DFT results

1. NiAl/GaAs junction with (001) orientation on both sides: HSE06 (remark: an idealized interface; the same calculation in r2SCAN failed its lab check on Si and Ge) barrier height for electrons (ΦB,n) 0.73 eV, valence-band Schottky barrier 0.62 eV
2. Pt3Pb on ZnO(000-1): r2SCAN with HSE06 band edges (remark: this method failed its lab check) barrier height ΦBn 0.97 eV, barrier height ΦBp 1.53 eV
3. YGa2–α-Ga2O3 (0001) interface: r2SCAN with HSE06 band edges (remark: this method failed its lab check) barrier height ΦBn -0.42 eV, barrier height ΦBp 5.05 eV
4. VCoSi–AlP (001) interface: r2SCAN with HSE06 band edges (remark: this method failed its lab check) barrier height ΦBn 0.87 eV, barrier height ΦBp 1.38 eV
5. 4H-SiC/a-GaScO3 interface: r2SCAN with hybrid band edges (remark: a learned potential made the glass; this method failed a lab check: barrier for electrons) conduction band offset (CBO, GaScO3 relative to 4H-SiC) 0.153 eV
6. Tb–6H-SiC (000-1) interface: r2SCAN with HSE06 band edges (remark: this method failed its lab check; 4f levels left out) barrier height ΦBn 1.98 eV, barrier height ΦBp 0.93 eV; vs experiment: Tb on SiC (3C): Schottky barrier for electrons 0.35 eV (n-type, as-deposited contact)
7. Os(0001) on ZrO2(210) (polar orthorhombic hafnia structure): r2SCAN+rVV10 with HSE06 band edges barrier height ΦBn 2.39 eV
8. CuAu(101) on TiO2(001) (anatase structure): r2SCAN+rVV10 with HSE06 band edges barrier height ΦBn 0.26 eV
9. Ti2AlC (0001) [P63/mmc] on a GeAsSe (001) [Pnna] substrate: r2SCAN+rVV10 with HSE06 band edges (remark: this method failed a lab check: a barrier's change between two metals on one substrate) barrier height ΦBn 1.22 eV, barrier height ΦBp 1.06 eV
10. YB2 (11-20) [P6/mmm] on a ZnFe2O4 (100) [Fd-3m] substrate: r2SCAN+rVV10 with HSE06 band edges (remark: this method failed a lab check: a barrier's change between two metals on one substrate) barrier height ΦBn 0.89 eV, barrier height ΦBp 1.99 eV
11. Au (111) in contact with ZrO2 (110) (polar orthorhombic hafnia structure): r2SCAN+rVV10 with HSE06 band edges barrier height ΦBn 2.94 eV; vs experiment: Au on ZrO2: Schottky barrier for electrons 3.5 eV (ALD film on (100) Si, internal photoemission)
12. Ni3Sn4 (001) [C2/m] on a HfO2 (100) [P42/nmc] substrate: r2SCAN+rVV10 with HSE06 band edges (remark: this method failed a lab check: a barrier's change between two metals on one substrate) barrier height ΦBn 2.58 eV, barrier height ΦBp 3.72 eV
13. Re (0001) contact to 1L PtSe2: r2SCAN+rVV10 with HSE06 band edges (remark: this method failed a lab check: a barrier's change between two contacts, against spectra) barrier height ΦBn 1.023 eV, barrier height ΦBp 0.718 eV
14. TiAl–Si (001) interface: r2SCAN with HSE06 band edges (remark: this method failed its lab check) barrier height ΦBn 0.30 eV, barrier height ΦBp 0.82 eV
15. P63/mmc Ta2GaC(0001) on P21/m V2O5(001): r2SCAN+rVV10 with HSE06 band edges (remark: this method failed a lab check: a barrier's change between two metals on one substrate) barrier height ΦBn 0.23 eV, barrier height ΦBp 2.60 eV
16. amorphous Zr0.6Ti0.4O2 on monolayer MoS2: r2SCAN with hybrid band edges (remark: a learned potential made the glass; this method failed its lab check) conduction band offset (CBO, Zr0.6Ti0.4O2 relative to MoS2) 1.187 eV, valence band offset (VBO, barrier for holes) 1.716 eV
17. Pt (001) in contact with LaAlO3 (10−10) (rhombohedral perovskite structure): r2SCAN+rVV10 with HSE06 band edges barrier height ΦBn 2.92 eV
18. Mo3S4–AlGaAs2 (001) interface: r2SCAN with HSE06 band edges (remark: this method failed its lab check) barrier height ΦBn 1.00 eV, barrier height ΦBp 0.74 eV
19. Co (0001) contact to 1L MoSSe (Se side down): r2SCAN+rVV10 with HSE06 band edges (remark: this method failed a lab check: a barrier's change between two contacts, against spectra) barrier height ΦBn 0.813 eV, barrier height ΦBp 1.134 eV
20. CuAu(101) on HfGeO4(112) (scheelite structure): r2SCAN+rVV10 with HSE06 band edges barrier height ΦBn 3.08 eV
21. Ag(001) on BN(110) (zinc blende structure): r2SCAN+rVV10 with HSE06 band edges barrier height ΦBn 1.92 eV
22. InGaAs2/a-Al0.5P0.5O1.45N0.36 interface: r2SCAN with hybrid band edges (remark: a learned potential made the glass; this method failed its lab check) conduction band offset (CBO, Al0.5P0.5O1.45N0.36 relative to InGaAs2) 4.229 eV, valence band offset (VBO, barrier for holes) 2.625 eV
23. Au (100) contact to 1L ZrSe2: r2SCAN+rVV10 with HSE06 band edges (remark: this method failed a lab check: a barrier's change between two contacts, against spectra) barrier height ΦBn 0.284 eV, barrier height ΦBp 0.759 eV
24. YZn12–6H-SiC (0001) interface: r2SCAN with HSE06 band edges (remark: this method failed its lab check) barrier height ΦBn 1.17 eV, barrier height ΦBp 1.74 eV